First-principles data

Compound; Space group; System; Method; Remark; Result
orthorhombic Ga₄Se₇Sr; Pmn2₁, no. 31; -; r²SCAN+rVV10; -; lattice thermal conductivity in its best direction at 300 K by the Boltzmann equation in r2SCAN 1.21 W/(m K)
tetragonal Ga₂SiTe; I-42d, no. 122; -; r2SCAN meta-GGA; -; lattice thermal conductivity in its best direction at 300 K by the Boltzmann equation in r2SCAN 12.30 W/(m K)
Sr4GeP4; P-43n; -; r²SCAN+rVV10; -; lattice thermal conductivity in its best direction at 300 K by the Boltzmann equation in r2SCAN 3.41 W/(m K)
Ag2B2Te3Se; C2; -; r2SCAN meta-GGA; -; lattice thermal conductivity in its best direction at 300 K by the Boltzmann equation in r2SCAN 0.84 W/(m K)
orthorhombic Hg₂Se₃Zn; Imm2, no. 44; temperature: 300; r²SCAN+rVV10; without scattering by electrons; "lattice thermal conductivity in its best direction at 300 K by the Boltzmann equation in r2SCAN 0.91 W/(m K); mean lattice thermal conductivity with one isotope of each element at 300 K by the Boltzmann equation in r2SCAN 0.63 W/(m K); lattice thermal conductivity along a at 300 K by the Boltzmann equation in r2SCAN 0.91 W/(m K); lattice thermal conductivity along b at 300 K by the Boltzmann equation in r2SCAN 0.44 W/(m K); lattice thermal conductivity along c at 300 K by the Boltzmann equation in r2SCAN 0.53 W/(m K)"
cubic CdO₄Rh₂; Fd-3m, no. 227; -; r2SCAN meta-GGA; -; "lattice thermal conductivity in its best direction at 300 K by the Boltzmann equation in r2SCAN 25.14 W/(m K); rise in the lattice thermal conductivity in r2SCAN at 300 K with one isotope of each element 1.23 %"
cubic ordered Mg₀.₇₅Cd₀.₂₅Se; P-43m, no. 215; -; r²SCAN+rVV10; -; lattice thermal conductivity in its best direction at 300 K by the Boltzmann equation in r2SCAN 8.50 W/(m K)
orthorhombic CaO₃Zn₂; Cmc2₁, no. 36; -; r2SCAN meta-GGA; -; lattice thermal conductivity in its best direction at 300 K by the Boltzmann equation in r2SCAN 10.70 W/(m K)
Cu2MgSnS4; I-42m; -; r2SCAN meta-GGA; -; lattice thermal conductivity in its best direction at 300 K by the Boltzmann equation in r2SCAN 5.94 W/(m K)
rhombohedral CaF₆Ge; R-3, no. 148; -; r2SCAN meta-GGA; -; lattice thermal conductivity in its best direction at 300 K by the Boltzmann equation in r2SCAN 2.01 W/(m K)
Mg3TeSe2; Cc; -; r²SCAN+rVV10; -; lattice thermal conductivity in its best direction at 300 K by the Boltzmann equation in r2SCAN 10.27 W/(m K)
orthorhombic LaTe₃Y; Cmcm, no. 63; -; r2SCAN meta-GGA; -; "lattice thermal conductivity in its best direction at 300 K by the Boltzmann equation in r2SCAN 1.58 W/(m K); rise in the lattice thermal conductivity in r2SCAN at 300 K with one isotope of each element 0.77 %"